Simulation summary

[LAK on r2SCAN geometries] InGaZnO4 in a low-density amorphous state at 4.75 g/cm³, Zn atom (bonded to 4 O; 2.88 Å from the defect) at interstitial H (charge -1; as H on metal; nearest metals Zn at 1.7 Å, In at 2.1 Å, Zn at 2.9 Å, In at 2.9 Å and Ga at 3.3 Å) (remark: such values missed their lab check; a learned potential made the glass; usually not the lowest form at this charge): nuclear quadrupole coupling constant C_Q of ⁶⁷Zn = 30.8 MHz